C6 Ge5 W1 (C222), under 12 GPa pressure; r2SCAN+SOC; computed band gap: 0.00 eV
S1 Sc3 Se1 (P2/m), using the In3SeS cell parameters; DFT (LDA); computed band gap: 0.00 eV
Fr1 In1 O2 (I-42d); PET-MAD-S 1.6+D3(BJ) (machine-learned potential) (remark: without LO-TO splitting); highest zone-center phonon: 666 cm-1
iron tetrachloride (Cmmm); PBEsol+SOC; largest spin moment on one atom: 1.774 μB; largest orbital moment on one atom, in size: 0.071 μB
Cu2 Na1 (Fd-3m); DFT-PBEsol; bulk modulus: 71 GPa
As1 Nb1 P1 (C2/m), [001]–[010] shear strain: +3.6%; N12 (remark: without LO-TO splitting); highest zone-center phonon: 399 cm-1
Al1 Nb2 Sc1 (P4/mmm); HISS (remark: doubtful); mean Fermi velocity: 3.419 10⁵ m/s
rubidium hexachlorozirconate (R-3); PET-MAD-S 1.6+D3(BJ) (machine-learned potential); lowest optical phonon at the zone centre (negative if imaginary): 16.42 cm⁻¹
Co1 Ir3 Ta2 (R-3m); DFT-PBEsol; bulk modulus: 313 GPa
Ag2 K1 O4 P1 (I-42m); DFT-PBEsol; static dielectric constant: 11.2
Sb2 Zn1 Zr1 (Amm2), using the ZrAlSb2 cell parameters; hybrid DFT (HSE06) (remark: doubtful); mean Fermi velocity: 5.844 10⁵ m/s
Ag2 Cu1 Ru1 (P4mm); DFT-PBEsol; density of states within about 0.2 eV of the Fermi level: 0.973 states/eV per atom; mean Fermi velocity: 3.378 10⁵ m/s; shear modulus (Hill average): 49.71 GPa; Young's modulus (Hill average): 135.8 GPa; Drude plasma energy (mean over directions): 5.659 eV; Drude plasma energy (in the basal plane): 6.266 eV